With r²SCAN with HSE06 band edges, we obtain for a Zr-for-Sc substitution (Zr(Sc)) in scandium gallium nitride (ScGa7N8) (No. 8) (at the allowed chemical potentials that minimize its formation energy) an E_f(q = +1, EF = E_VBM) of -1.87 eV and an E_f(q = 0, EF = E_VBM) of 1.49 eV. With r²SCAN+rVV10 with HSE06 band edges, we obtain for a missing Mo atom (V(Mo)) in Mo2Se3S (No. 156) (Wyckoff position 1b at (1/3, 2/3, 0.49), growth conditions that minimize the defect formation energy) an E_f(q = +2, EF = E_VBM) of 3.97 eV, an E_f(q = +1, EF = E_VBM) of 3.48 eV, an E_f(q = 0, EF = E_VBM) of 3.63 eV, an E_f(q = -1, EF = E_VBM) of 4.16 eV, an E_f(q = -2, EF = E_VBM) of 5.18 eV and an E_f(q = -3, EF = E_VBM) of 6.52 eV. Calculations on a missing Mo atom (V(Mo)) in LiTlNd2Mo4O16 (No. 15) (Wyckoff position 8f (0.01, 0.25, 0.65), at the chemical potential limit most favorable to the defect) with r²SCAN with HSE06 band edges yield an E_f(q = -6, EF = E_VBM) of 18.22 eV. Calculations on N on Se's site in Cu2CdSiSeS3 (Cm) (in the growth that favours it most) with r²SCAN with HSE06 band edges (remark: further charges may be stable) yield an E_f(q = 0, EF = E_VBM) of 3.11 eV and an E_f(q = -1, EF = E_VBM) of 3.67 eV.